## HfCuAg (P4/nmm, #129)
DFT-r2SCAN results
mean Bader charge (Hf): 1.45 e
mean Bader charge (Cu): -0.73 e
mean Bader charge (Ag): -0.73 e

## TiIrGe (Ima2)
DFT-r2SCAN results
mean Bader charge (Ti): 1.47 e
mean Bader charge (Ir): -1.14 e
mean Bader charge (Ge): -0.33 e

## Ba4GaSi3 (Pmm2)
DFT-r2SCAN results
mean Bader charge (Ba): 1.12 e
mean Bader charge (Ga): -0.89 e
mean Bader charge (Si): -1.20 e

## Ga5Bi (Cmmm, #65)
DFT-r2SCAN results
mean Bader charge (Ga): 0.01 e
mean Bader charge (Bi): -0.06 e

## NaSr2TeO6 (P21/c)
DFT-r2SCAN results
mean Bader charge (Na): 0.88 e
mean Bader charge (Sr): 1.65 e
mean Bader charge (Te): 3.43 e
mean Bader charge (O): -1.27 e

## NaEuPd2Sn4 (Amm2, #38)
DFT-r2SCAN results
mean Bader charge (Na): 0.82 e
mean Bader charge (Eu): 1.29 e
mean Bader charge (Pd): -0.93 e
mean Bader charge (Sn): -0.06 e

## Tl2PbMgBr6 (P21/c, #14)
r2SCAN+rVV10 results
mean Bader charge (Tl): 0.70 e
mean Bader charge (Pb): 1.21 e
mean Bader charge (Mg): 1.72 e
mean Bader charge (Br): -0.72 e

## Ba3Bi2MgO9 (P-3m1, #164)
DFT-r2SCAN results
mean Bader charge (Ba): 1.60 e
mean Bader charge (Bi): 2.57 e
mean Bader charge (Mg): 1.77 e
mean Bader charge (O): -1.30 e

## CsK3Au2H6 (P-3m1, #164)
DFT-r2SCAN results
mean Bader charge (Cs): 0.80 e
mean Bader charge (K): 0.80 e
mean Bader charge (Au): -0.42 e
mean Bader charge (H): -0.39 e

## Cs2Cu3AcF12 (R-3m)
DFT-r2SCAN results
mean Bader charge (Cs): 0.94 e
mean Bader charge (Cu): 1.55 e
mean Bader charge (Ac): 2.51 e
mean Bader charge (F): -0.75 e

## WNi6Cu (P4/mmm, #123)
DFT-r2SCAN results
mean Bader charge (W): 0.88 e
mean Bader charge (Ni): -0.15 e
mean Bader charge (Cu): 0.02 e

## SrNiPdSb2 (P4/nmm, #129)
DFT-r2SCAN results
mean Bader charge (Sr): 1.42 e
mean Bader charge (Ni): -0.27 e
mean Bader charge (Pd): -0.75 e
mean Bader charge (Sb): -0.20 e

## Rb2AmO4 (I4/mmm, #139)
DFT-r2SCAN results
mean Bader charge (Rb): 0.86 e
mean Bader charge (Am): 2.53 e
mean Bader charge (O): -1.06 e

## Ti5Sn2Sb (Pbam)
DFT-r2SCAN results
mean Bader charge (Ti): 0.85 e
mean Bader charge (Sn): -1.40 e
mean Bader charge (Sb): -1.47 e

## YTh3P4 (Pm-3m, #221)
DFT-r2SCAN results
mean Bader charge (Y): 1.81 e
mean Bader charge (Th): 1.92 e
mean Bader charge (P): -1.90 e

## In12GeBi3 (P4/mmm, #123)
DFT-r2SCAN results
mean Bader charge (In): 0.11 e
mean Bader charge (Ge): -0.39 e
mean Bader charge (Bi): -0.29 e

## NbVPd (P-1, #2)
DFT-r2SCAN results
mean Bader charge (Nb): 0.41 e
mean Bader charge (V): 0.41 e
mean Bader charge (Pd): -0.82 e

## ZrTi5Zn6 (Immm)
DFT-r2SCAN results
mean Bader charge (Zr): 1.08 e
mean Bader charge (Ti): 1.08 e
mean Bader charge (Zn): -1.08 e

## RbMnCrF6 (P312)
r2SCAN+U results
mean Bader charge (Rb): 0.94 e
mean Bader charge (Mn): 1.65 e
mean Bader charge (Cr): 2.05 e
mean Bader charge (F): -0.77 e

## CuZnP2O7 (P-1, #2)
r2SCAN+U results
mean Bader charge (Cu): 1.34 e
mean Bader charge (Zn): 1.48 e
mean Bader charge (P): 3.89 e
mean Bader charge (O): -1.52 e

## YAu3Ga2 (C2/m, #12)
DFT-r2SCAN results
mean Bader charge (Y): 1.80 e
mean Bader charge (Au): -0.80 e
mean Bader charge (Ga): 0.30 e

## GaSbTe3 (P21/m, #11)
r2SCAN+rVV10 results
mean Bader charge (Ga): 0.67 e
mean Bader charge (Sb): 0.64 e
mean Bader charge (Te): -0.44 e

## Cs2PbCd2S4 (C2/m)
r2SCAN+rVV10 results
mean Bader charge (Cs): 0.80 e
mean Bader charge (Pb): 1.04 e
mean Bader charge (Cd): 0.84 e
mean Bader charge (S): -1.08 e

## CaNi6Sb4 (P-6m2, #187)
DFT-r2SCAN results
mean Bader charge (Ca): 1.35 e
mean Bader charge (Ni): -0.13 e
mean Bader charge (Sb): -0.14 e

## Sr3In8Al3 (Immm, #71)
DFT-r2SCAN results
mean Bader charge (Sr): 1.33 e
mean Bader charge (In): -0.52 e
mean Bader charge (Al): 0.05 e

## Sr2C2I (P-1, #2)
r2SCAN+rVV10 results
mean Bader charge (Sr): 1.45 e
mean Bader charge (C): -1.01 e
mean Bader charge (I): -0.87 e

## SrGaSiH (P3m1, #156)
DFT-r2SCAN results
mean Bader charge (Sr): 1.42 e
mean Bader charge (Ga): 0.15 e
mean Bader charge (Si): -0.96 e
mean Bader charge (H): -0.61 e

## Ba5P3 (P63/mcm, #193)
r2SCAN+rVV10 results
mean Bader charge (Ba): 1.19 e
mean Bader charge (P): -1.89 e

## CrRu3P2 (Pmc21)
DFT-r2SCAN results
mean Bader charge (Cr): 1.03 e
mean Bader charge (Ru): -0.07 e
mean Bader charge (P): -0.41 e

## Rh5Al2As (Pbam)
DFT-r2SCAN results
mean Bader charge (Rh): -0.85 e
mean Bader charge (Al): 2.03 e
mean Bader charge (As): 0.20 e

## ScCoGa4 (Cmcm, #63)
DFT-r2SCAN results
mean Bader charge (Sc): 1.54 e
mean Bader charge (Co): -0.76 e
mean Bader charge (Ga): -0.19 e

## LaYRhIr (F-43m, #216)
DFT-r2SCAN results
mean Bader charge (La): 1.36 e
mean Bader charge (Y): 1.67 e
mean Bader charge (Rh): -1.25 e
mean Bader charge (Ir): -1.78 e